1. monoclinic Ti6CP5 (space group P2/m), O(P) center (site 2 of 3), O doping level: 20%: DFT (PBEsol) DOS near E_F (about ±0.4 eV) 0.572 states/eV per atom
2. trigonal NiCoAs2(11-20) (space group P-3m1), film 3.6 angstroms in thickness: DFT (PBEsol) (remark: doubtful: it includes the strain energy of another functional's geometry) E_surf 1.0 J/m^2
3. rhombohedral MgSiN2 (magnesium silicon nitride) (space group R-3m), (10-10) facet, film 4.9 angstroms in thickness: PET-OMat-S (machine-learned potential) E_surf 1.8 J/m^2
4. TiTa2NbC4 (space group P2/m), Hf substituting for Ta (site 2 of 2), 12.5% Hf: DFT (PBE) a-axis lattice constant 5.455 angstrom, cell parameter along the b axis 3.152 angstrom, cell parameter along the c axis 5.464 angstrom, average distance from the impurity site to the 6 nearest atoms 2.255 angstrom, per-atom volume change ΔV/V_0 0.679 %